PBEsol + Boltzmann transport with a constant mean free path gives rhombohedral La₃Pt₂ [No. 148] (r2SCAN-optimized geometry) (remark: not checked against measurements) a three-axis-averaged transverse orbital Δρ/ρ(0) at Bℓ = 100 T nm (ℓ the mean free path) of 7.0 %, a three-axis-averaged transverse orbital Δρ/ρ(0) at Bℓ = 1000 T nm (ℓ the mean free path) of 140 %, a longitudinal orbital MR (three-axis average, field × mean free path = 100 T nm) of 4.2 % and a longitudinal orbital MR (three-axis average, field × mean free path = 1000 T nm) of 64 %.

HSE06 + Boltzmann transport with a constant mean free path gives tetragonal Nb₂OsB₂ [No. 128] (r2SCAN-optimized geometry) (remark: not checked against measurements) a three-axis-averaged transverse orbital Δρ/ρ(0) at Bℓ = 100 T nm (ℓ the mean free path) of 4.1 %, a three-axis-averaged transverse orbital Δρ/ρ(0) at Bℓ = 1000 T nm (ℓ the mean free path) of 91 %, a longitudinal orbital MR (three-axis average, field × mean free path = 100 T nm) of 2.0 % and a longitudinal orbital MR (three-axis average, field × mean free path = 1000 T nm) of 30 %.

PBEsol + Boltzmann transport with a constant mean free path predicts that hexagonal LaRh₆Ge₄ [No. 187] (r2SCAN-optimized geometry) (remark: not checked against measurements) has a three-axis-averaged transverse orbital Δρ/ρ(0) at Bℓ = 100 T nm (ℓ the mean free path) of 1.3 %, a three-axis-averaged transverse orbital Δρ/ρ(0) at Bℓ = 1000 T nm (ℓ the mean free path) of 36 %, a longitudinal orbital MR (three-axis average, field × mean free path = 100 T nm) of 0.35 % and a longitudinal orbital MR (three-axis average, field × mean free path = 1000 T nm) of 8.9 %.

r2SCAN + Boltzmann transport with a constant mean free path predicts that cubic HfRh [No. 221] (r2SCAN-optimized geometry) (remark: not checked against measurements; the lattice has imaginary phonons at 295 K in one or more functionals) has a three-axis-averaged transverse orbital Δρ/ρ(0) at Bℓ = 100 T nm (ℓ the mean free path) of 0.72 %, a three-axis-averaged transverse orbital Δρ/ρ(0) at Bℓ = 1000 T nm (ℓ the mean free path) of 21 %, a longitudinal orbital MR (three-axis average, field × mean free path = 100 T nm) of 0.39 % and a longitudinal orbital MR (three-axis average, field × mean free path = 1000 T nm) of 10 %.

LAK + Boltzmann transport with a constant mean free path gives FeSi-type ZrSb (r2SCAN-optimized geometry) (remark: not checked against measurements) a three-axis-averaged transverse orbital Δρ/ρ(0) at Bℓ = 100 T nm (ℓ the mean free path) of 0.75 %, a three-axis-averaged transverse orbital Δρ/ρ(0) at Bℓ = 1000 T nm (ℓ the mean free path) of 25 %, a longitudinal orbital MR (three-axis average, field × mean free path = 100 T nm) of 0.16 % and a longitudinal orbital MR (three-axis average, field × mean free path = 1000 T nm) of 3.7 %.

r2SCAN + Boltzmann transport with a constant mean free path gives hexagonal Zr₆CuBi₂ [No. 189] (r2SCAN-optimized geometry) (remark: not checked against measurements) a three-axis-averaged transverse orbital Δρ/ρ(0) at Bℓ = 100 T nm (ℓ the mean free path) of 0.87 %, a three-axis-averaged transverse orbital Δρ/ρ(0) at Bℓ = 1000 T nm (ℓ the mean free path) of 30 %, a longitudinal orbital MR (three-axis average, field × mean free path = 100 T nm) of 0.42 % and a longitudinal orbital MR (three-axis average, field × mean free path = 1000 T nm) of 15 %.

PBEsol + Boltzmann transport with a constant mean free path predicts that hexagonal LaNi₄B [No. 191] (r2SCAN-optimized geometry) (remark: not checked against measurements) has a three-axis-averaged transverse orbital Δρ/ρ(0) at Bℓ = 100 T nm (ℓ the mean free path) of 2.3 %, a three-axis-averaged transverse orbital Δρ/ρ(0) at Bℓ = 1000 T nm (ℓ the mean free path) of 54 %, a longitudinal orbital MR (three-axis average, field × mean free path = 100 T nm) of 1.3 % and a longitudinal orbital MR (three-axis average, field × mean free path = 1000 T nm) of 31 %.

PBEsol + Boltzmann transport with a constant mean free path gives rhombohedral Mg₂Ni₃P [No. 166] (r2SCAN-optimized geometry) (remark: not checked against measurements) a three-axis-averaged transverse orbital Δρ/ρ(0) at Bℓ = 100 T nm (ℓ the mean free path) of 1.3 %, a three-axis-averaged transverse orbital Δρ/ρ(0) at Bℓ = 1000 T nm (ℓ the mean free path) of 41 %, a longitudinal orbital MR (three-axis average, field × mean free path = 100 T nm) of 0.90 % and a longitudinal orbital MR (three-axis average, field × mean free path = 1000 T nm) of 24 %.

PBEsol + Boltzmann transport with a constant mean free path gives orthorhombic La₂CuGe₆ [No. 38] (r²SCAN geometry, b < a < c setting) (remark: not checked against measurements) a three-axis-averaged transverse orbital Δρ/ρ(0) at Bℓ = 100 T nm (ℓ the mean free path) of 3.7 %, a three-axis-averaged transverse orbital Δρ/ρ(0) at Bℓ = 1000 T nm (ℓ the mean free path) of 94 %, a longitudinal orbital MR (three-axis average, field × mean free path = 100 T nm) of 1.4 % and a longitudinal orbital MR (three-axis average, field × mean free path = 1000 T nm) of 18 %.

LAK + Boltzmann transport with a constant mean free path predicts that rhombohedral Ti₈C₅ [No. 166] (r2SCAN-optimized geometry) (remark: not checked against measurements) has a three-axis-averaged transverse orbital Δρ/ρ(0) at Bℓ = 100 T nm (ℓ the mean free path) of 4.7 %, a three-axis-averaged transverse orbital Δρ/ρ(0) at Bℓ = 1000 T nm (ℓ the mean free path) of 100 %, a longitudinal orbital MR (three-axis average, field × mean free path = 100 T nm) of 2.3 % and a longitudinal orbital MR (three-axis average, field × mean free path = 1000 T nm) of 41 %.

r2SCAN + Boltzmann transport with a constant mean free path gives TiS [P-6m2] (r2SCAN structure) (remark: not checked against measurements) a three-axis-averaged transverse orbital Δρ/ρ(0) at Bℓ = 100 T nm (ℓ the mean free path) of 0.97 %, a three-axis-averaged transverse orbital Δρ/ρ(0) at Bℓ = 1000 T nm (ℓ the mean free path) of 67 %, a longitudinal orbital MR (three-axis average, field × mean free path = 100 T nm) of 0.051 % and a longitudinal orbital MR (three-axis average, field × mean free path = 1000 T nm) of 1.4 %.

HSE06 + Boltzmann transport with a constant mean free path predicts that orthorhombic V₃CAs [No. 63] (geometry optimized at the r²SCAN level, axis convention a < c < b) (remark: not checked against measurements) has a three-axis-averaged transverse orbital Δρ/ρ(0) at Bℓ = 100 T nm (ℓ the mean free path) of 1.8 %, a three-axis-averaged transverse orbital Δρ/ρ(0) at Bℓ = 1000 T nm (ℓ the mean free path) of 36 %, a longitudinal orbital MR (three-axis average, field × mean free path = 100 T nm) of 0.81 % and a longitudinal orbital MR (three-axis average, field × mean free path = 1000 T nm) of 14 %.